Simulation summary

Calculations on a free-standing (111) film of 5 cation layers cut from cubic (Fm-3m) HfO2 (with 4 H2O taken up on each face per 44 Å² cell) with r²SCAN+rVV10 (remark: not checked against measurements; the film left that phase as it relaxed, and what it became depends on the search; some molecules are loosely bound and turn easily; sensitive to the arrangement of H) yield an average cation–OH bond length for OH coordinated to 2 cations on the higher-vacuum-level face of 2.30 Å, an avg. Bader charge of 2-fold cation-coordinated OH on the slab face with higher E_vac of -0.72 e, a mean Bader charge of H2O bound to no cations (at the face with the higher vacuum level) of -0.01 e, an average bond length of H2O bonded to 1 cation on the surface with the higher vacuum level of 2.33 Å and an avg. Bader charge of 1-fold cation-coordinated H2O on the slab face with higher E_vac of 0.02 e.
With r²SCAN+rVV10, we obtain for a substrate-free ZrO2 film 6 cation layers thick, cut parallel to the (001) plane of the tetragonal P42/nmc crystal (hkl in the 3.6 × 3.6 × 5.2 Å cell setting, 1 HF/26 Å² adsorbed on each face) (remark: not checked against measurements; the film left that phase as it relaxed, and what it became depends on the search) a mean cation–OH bond distance for 2-fold coordinated OH at the surface of 2.18 Å and an average Bader charge of surface OH bonded to 2 cations of -0.69 e.
With r²SCAN+rVV10, we obtain for a free-standing (100) film of 6 cation layers cut from monoclinic (P21/c) Hf0.5Zr0.5O2 (Hf and Zr in alternate planes, with 1 H2O taken up on each face per 27 Å² cell) (remark: not checked against measurements) a mean cation–OH bond distance for 2-fold coordinated OH at the surface of 2.11 Å and an average Bader charge of surface OH bonded to 2 cations of -0.66 e.